Simulation summary

Formula  Space group  Functional  Result
TiNbNi2Si4  P4mm  r²SCAN  Nb NQCC (absolute value) 25.1 MHz; frequency of the uppermost Nb NQR line 4.18 MHz; principal component of the electric field gradient at the nickel site -0.77 ×10²¹ V/m²; EFG asymmetry parameter η at the Ni site 0.25; Ni NQCC (absolute value) 3.01 MHz; frequency of the uppermost Ni NQR line 1.52 MHz
C29H32N4O4  I-4  r2SCAN+rVV10  N NQCC (absolute value) 4.29 MHz; frequency of the uppermost N NQR line 3.50 MHz